{"formula": "LaSeBr", "sg": "Pnma", "xc": "r2SCAN meta-GGA", "directionally averaged hole effective mass (harmonic mean) [mₑ]": 0.639}
{"formula": "monoclinic H3PO4", "sg": "No. 8", "case": "at 2 GPa", "xc": "mTASK", "remark": "doubtful", "directionally averaged hole effective mass (harmonic mean) [mₑ]": 3.337}
{"formula": "monoclinic Pb5Se2I6", "sg": "No. 12", "case": "constrained to the Pb5S2I6 lattice", "xc": "rev-vdW-DF2", "remark": "doubtful", "directionally averaged hole effective mass (harmonic mean) [mₑ]": 0.665}
{"formula": "Al4ZrGeO10", "sg": "Amm2", "xc": "r2SCAN meta-GGA", "directionally averaged hole effective mass (harmonic mean) [mₑ]": 1.370}
{"formula": "monoclinic Hg4CaSr3O8", "sg": "No. 6", "xc": "DFT (PBEsol)", "directionally averaged hole effective mass (harmonic mean) [mₑ]": 0.572}
{"formula": "rhombohedral Zn2CdMgS4", "sg": "No. 160", "case": "under biaxial strain of +1.5% in the (0001) plane", "xc": "DFT (PBEsol)", "directionally averaged hole effective mass (harmonic mean) [mₑ]": 0.489, "E_strain [meV atom⁻¹]": 3.151, "mean in-plane normal stress in the tension-positive convention [GPa]": 1.675}
{"formula": "Be8CoIrAl2", "sg": "P-4m2", "case": "-1% uniaxial strain along [100]", "xc": "DFT (PBEsol)", "directionally averaged hole effective mass (harmonic mean) [mₑ]": 0.314, "E_strain [meV atom⁻¹]": 1.017, "uniaxial stress (+ tensile, − compressive) [GPa]": -4.067}
{"formula": "hexagonal CaBaNH", "sg": "No. 186", "case": "uniaxially strained by +2.4% along [0001], zero transverse strain", "xc": "HSE06 hybrid DFT", "remark": "doubtful: two programs disagree under PBEsol", "directionally averaged hole effective mass (harmonic mean) [mₑ]": 1.771}
{"formula": "orthorhombic ZrO2", "sg": "No. 29", "case": "under biaxial strain of -1.5% in the (010) plane", "xc": "DFT (PBEsol)", "directionally averaged hole effective mass (harmonic mean) [mₑ]": 1.862, "E_strain [meV atom⁻¹]": 6.548, "mean in-plane normal stress in the tension-positive convention [GPa]": -5.928}
{"formula": "monoclinic GaInAl4P4As2", "sg": "No. 8", "case": "uniaxial strain ∥ [001]: +4.5%", "xc": "DFT (PBEsol)", "directionally averaged hole effective mass (harmonic mean) [mₑ]": 0.225, "E_strain [meV atom⁻¹]": 14.96, "uniaxial stress (+ tensile, − compressive) [GPa]": 4.931}
{"formula": "tetragonal TcRb2CsO4", "sg": "No. 82", "xc": "HSEsol", "remark": "doubtful", "directionally averaged hole effective mass (harmonic mean) [mₑ]": 6.397}
{"formula": "tetragonal SnMg2SiAs4", "sg": "No. 82", "xc": "DFT (PBEsol)", "directionally averaged hole effective mass (harmonic mean) [mₑ]": 0.236, "median optical transition energy E_med [eV]": 3.527}
{"formula": "monoclinic PbGe2Br6", "sg": "No. 12", "xc": "GLLB-SC", "remark": "doubtful: the cells may differ in a second way, such as a distortion that only some of them made, so their differences needn't come from the stated change", "directionally averaged hole effective mass (harmonic mean) [mₑ]": 5.471}
{"formula": "CsMg4Bi3", "sg": "P4/mmm", "xc": "LAK", "directionally averaged hole effective mass (harmonic mean) [mₑ]": 0.214}
{"formula": "La2CoAlO6", "sg": "R-3", "xc": "DFT (PBEsol)", "directionally averaged hole effective mass (harmonic mean) [mₑ]": 3.201, "G_VRH [GPa]": 59.94, "Young's modulus E in the Hill approximation [GPa]": 163.4, "C11 [GPa]": 277.6, "C12 [GPa]": 177.4}
{"formula": "trigonal Ga2AlAg3S6", "sg": "No. 159", "xc": "SG4", "directionally averaged hole effective mass (harmonic mean) [mₑ]": 0.576}
{"formula": "tetragonal Sc2SrS4", "sg": "No. 97", "xc": "r2SCAN meta-GGA", "directionally averaged hole effective mass (harmonic mean) [mₑ]": 1.172}
{"formula": "tetragonal CH4N2Se", "sg": "No. 129", "xc": "SOGGA11", "directionally averaged hole effective mass (harmonic mean) [mₑ]": 2.402}
{"formula": "rhombohedral MgB2GeO6", "sg": "No. 148", "case": "+4.5% [1-100]/[0001] shear strain", "xc": "DFT (PBEsol)", "directionally averaged hole effective mass (harmonic mean) [mₑ]": 1.498, "E_strain [meV atom⁻¹]": 3.929, "shear stress τ [GPa]": 3.187}
{"formula": "tetragonal Pb4GeTe5", "sg": "No. 79", "xc": "optB88-vdW", "remark": "doubtful", "directionally averaged hole effective mass (harmonic mean) [mₑ]": 0.169}
{"formula": "chalcopyrite ZnSiP2", "sg": "I-42d", "case": "-0.8% biaxial strain in the (001) plane", "xc": "r2SCAN meta-GGA", "directionally averaged hole effective mass (harmonic mean) [mₑ]": 0.320, "E_strain [meV atom⁻¹]": 1.152, "mean in-plane normal stress in the tension-positive convention [GPa]": -1.233, "measured": "unstrained ZnSiP2 (I-42d): hole mass = 0.4 m_e (300 K, Hall effect)"}
{"formula": "rhombohedral Ga2BaB2S7", "sg": "No. 155", "xc": "r2SCAN meta-GGA", "remark": "doubtful", "directionally averaged hole effective mass (harmonic mean) [mₑ]": 5.311}
{"formula": "MgPb4SSe4", "sg": "I4/m", "case": "+1% biaxial strain in the (001) plane", "xc": "HSE06 hybrid DFT", "directionally averaged hole effective mass (harmonic mean) [mₑ]": 0.219, "E_strain [meV atom⁻¹]": 2.084, "mean in-plane normal stress in the tension-positive convention [GPa]": 1.221}
{"formula": "tetragonal Hf3Ba4O10", "sg": "No. 139", "case": "uniaxial strain ∥ [001]: -3%", "xc": "r2SCAN meta-GGA", "remark": "doubtful", "directionally averaged hole effective mass (harmonic mean) [mₑ]": 1.508}
{"formula": "monoclinic Cu3YLa2O6", "sg": "No. 12", "case": "under biaxial strain of +1.5% in the (001) plane", "xc": "DFT-LDA", "directionally averaged hole effective mass (harmonic mean) [mₑ]": 1.655}
{"formula": "monoclinic C2H12Ga2N2", "sg": "No. 14", "xc": "r2SCAN+D3(BJ)", "remark": "doubtful", "directionally averaged hole effective mass (harmonic mean) [mₑ]": 3.534}
{"formula": "orthorhombic PbCd3Se2Te2", "sg": "No. 42", "xc": "DFT (PBEsol)", "directionally averaged hole effective mass (harmonic mean) [mₑ]": 0.726}
{"formula": "monoclinic C6H8N2O2", "sg": "No. 14", "xc": "r2SCAN+D3(BJ)", "directionally averaged hole effective mass (harmonic mean) [mₑ]": 2.812}
{"formula": "hexagonal AlGaSe2", "sg": "No. 187", "case": "under biaxial strain of -1% in the (0001) plane", "xc": "r2SCAN+D3(BJ)", "directionally averaged hole effective mass (harmonic mean) [mₑ]": 0.416, "median optical transition energy E_med [eV]": 5.489, "E_strain [meV atom⁻¹]": 2.084, "mean in-plane normal stress in the tension-positive convention [GPa]": -1.306}
{"formula": "CdGeO3", "sg": "R-3c", "case": "on the lattice of ZnGeO3", "xc": "TM", "directionally averaged hole effective mass (harmonic mean) [mₑ]": 1.667}
{"formula": "monoclinic NbInO4", "case": "uniaxial strain ∥ [010]: +1.5%", "xc": "DFT-LDA", "remark": "doubtful", "directionally averaged hole effective mass (harmonic mean) [mₑ]": 1.982}
{"formula": "BaAu2F12", "sg": "P-4m2", "xc": "rev-vdW-DF2", "remark": "doubtful", "directionally averaged hole effective mass (harmonic mean) [mₑ]": 3.723}